Calculated properties

* elementary step CHNH2* + * → CNH2* + H* on Ru(10-11): harmonic transition-state theory on r²SCAN+rVV10//rev-vdW-DF2 (remark: the same calculation in rev-vdW-DF2 missed its lab check on barriers) lg(k_fwd/s⁻¹) at 200 °C 11.0, lg(k_fwd/s⁻¹) at 300 °C 11.4, lg(k_fwd/s⁻¹) at 400 °C 11.8, log₁₀(k_−1/s⁻¹), reverse step, per site with θ = 1 for each reacting adsorbate, T = 300 °C 3.2